Computed values

Task: estimate the r²SCAN result for MgLa2Cu2(101) (P4/mbm) (5.2 Å film).
Answer: mean distance to the nearest neighbour 2.729 Å, distance between the film's outermost nuclei 4.087 Å and shortest distance between two atoms 2.537 Å